Calculated properties

crystal; space group; system; functional; remark; isotropic hyperfine coupling constant of ¹⁷⁷Hf [MHz]; dipolar ¹⁷⁷Hf hyperfine coupling constant T (A∥ = a_iso + 2T) [MHz]
monoclinic HfO2; P21/c; C on O's site next to Lu on Hf's site, charge +2, spin 1/2, on the O site with 3 Hf at a mean 2.08 Å, about C1 symmetry, nucleus: Hf with 6 O at 2.03 to 2.28 Å and 1 C at 2.50 Å, 2.5 Å from the atom with the most spin; PBEsol on HSE06 geometries; the isotropic part lacks core polarization; 63.4; 6.58